First-principles data

Formula; System; Method; Remark; Result
α-cristobalite SiO2(101) surface with 4.9 single silanol groups/nm²; "reaction O-SiHCl2* + N2O → O-SiCl2(OH)* + N2 (oxidant's insertion; following O-H* + SiHCl3 → O-SiHCl2* + HCl; the grafted Si is bonded to one O of the surface), lateral cell size 1.63 nm²"; transition-state theory on r²SCAN+rVV10; not checked against measurements; "log10 of the rate constant of crossing the barrier in s⁻¹ (from the adsorbed state, 300 °C) -4.9; log10 of the rate constant of crossing the barrier in s⁻¹ (from the adsorbed state, 400 °C) -2.3"
β-phase Si3N4(0001) at coverages of 6.0 NH2 nm⁻² and 6.0 NH nm⁻²; reaction N-H* + Nb(OEt)5 → N-Nb(OEt)4* + EtOH (first ligand exchange), lateral cell size 1.50 nm²; transition-state theory on rev-vdW-DF2//r²SCAN+rVV10; "r2SCAN+rVV10 missed its lab check on barriers; the products lie above the transition state"; "log10 of the rate constant of crossing the barrier in s⁻¹ (from the adsorbed state, 100 °C) 3.5; log10 of the rate constant of crossing the barrier in s⁻¹ (from the adsorbed state, 200 °C) 5.5; log10 of the rate constant of crossing the barrier in s⁻¹ (from the adsorbed state, 300 °C) 6.8; log10 of the rate constant of crossing the barrier in s⁻¹ (from the adsorbed state, 400 °C) 7.7"
hydrogen-terminated Si(111) surface; reaction SnCl2(g) + H* → SnHCl2* (insertion in a surface bond) at a surface Si atom, lateral cell size 1.15 nm²; transition-state theory on rev-vdW-DF2//r²SCAN+rVV10; not checked against measurements; "log10 of the rate constant of crossing the barrier in s⁻¹ (from the adsorbed state, 800 °C) 5.5; log10 of the rate constant of crossing the barrier in s⁻¹ (from the adsorbed state, 1000 °C) 6.5"
Ge(100)-(2×1) with H-Ge-Ge-H surface dimers; reaction Ge-H* + SiCl4 → Ge-Cl* + SiHCl3 (ligand's swap with surface hydrogen), lateral cell area of 1.28 nm²; transition-state theory on ωB97M-V//r²SCAN+rVV10; not checked against measurements; "log10 of the rate constant of crossing the barrier in s⁻¹ (from the adsorbed state, 300 °C) -2.5; log10 of the rate constant of crossing the barrier in s⁻¹ (from the adsorbed state, 400 °C) -0.3"
hydroxylated monoclinic HfO2(-111) with 2.3×10¹⁴ cm⁻² terminal and 2.3×10¹⁴ cm⁻² bridging OH groups; reaction O-H* + Sb(NMe2)3 → O-Sb(NMe2)2* + HNMe2 (first ligand exchange), lateral cell area of 1.31 nm²; transition-state theory on r²SCAN+rVV10; "this method missed its lab check on barriers; the barrier may be largely the molecule's release from another site"; "log10 of the rate constant of crossing the barrier in s⁻¹ (from the adsorbed state, 100 °C) 9.2; log10 of the rate constant of crossing the barrier in s⁻¹ (from the adsorbed state, 200 °C) 9.9; log10 of the rate constant of crossing the barrier in s⁻¹ (from the adsorbed state, 300 °C) 10.4; log10 of the rate constant of crossing the barrier in s⁻¹ (from the adsorbed state, 400 °C) 10.8"
otherwise clean InN(10-10); "reaction C2H5* → H* + C2H4(g) (β-hydride elimination; the group's β H atom goes to a surface N atom that is three or more bonds from its site) at two bonded surface atoms (In-C2H5 and N-H), 1.61 nm² cell"; transition-state theory on HSE06-D3(BJ)//r²SCAN+rVV10; not checked against measurements; "log10 of the rate constant of crossing the barrier in s⁻¹ (400 °C) 4.6; log10 of the rate constant of crossing the barrier in s⁻¹ (550 °C) 6.2; log10 of the rate constant of crossing the barrier in s⁻¹ (700 °C) 7.4"